1. InGaZnO4 in a low-density amorphous state at 5.24 g/cm³, In atom (bonded to 6 O; 3.33 Å from the defect) at an O vacancy holding one H (charge -1; as H on metal; the missing O was bonded to 2 Ga and 1 Zn; nearest metals Zn at 1.5 Å, Ga at 1.7 Å, Ga at 2.1 Å, In at 3.3 Å and In at 3.8 Å): HSE06 on r2SCAN geometries (remark: such values missed their lab check, which had only other elements; a learned potential made the glass; metals trap two of the electrons, and in HSE06 such forms are almost never as stable as charge +1) ¹¹⁵In quadrupole coupling C_Q (eQV_zz/h) -290 MHz
2. SiO2(101) surface in the α-cristobalite phase with a silanol number of 4.9 OH/nm² (single silanols), etch step (*O)SiF3 + NH3(g) → *OH + SiF3(NH2)(g) (NH3 breaking the last Si-O back bond; once the site has reacted with 2 HF), A_cell = 1.63 nm²: HSE06-D3(BJ)//r2SCAN+rVV10 (remark: not checked against measurements) reactant adsorption energy (negative if bound) -0.86 eV, reaction energy from separated reactants to separated products 0.66 eV, reaction energy from separated reactants to separated products at the most favorable site found 0.57 eV, adsorbed product complex energy with respect to the isolated reactants -0.06 eV, desorption energy E_des of the volatile product 0.72 eV
3. bond-breaking step that turns adsorbed TiNI3 into adsorbed TiNI2 plus iodine adatom on N/Ti-terminated TiN(100): RPBE//rev-vdW-DF2 forward barrier Ea,fwd, referenced to the adsorbed reactant 0.24 eV
4. c-Si, substitutional Ga neighboring substitutional Zn (Ga(Si)–Zn(Si)), charge 0, spin 1/2, about Cs symmetry, nucleus: Si with 1 Zn at 2.32 Å and 3 Si at 2.33 to 2.36 Å, 4.06 Å from the atom with the most spin: DD-PBE0 on HSE06 geometries (remark: probably depends on the cell's size; rough, as it's sensitive to the k-mesh; the isotropic part lacks core polarization) isotropic ²⁹Si hyperfine parameter A_iso 9.73 MHz, A_dip(²⁹Si) (A∥ = A_iso + 2A_dip) -1.36 MHz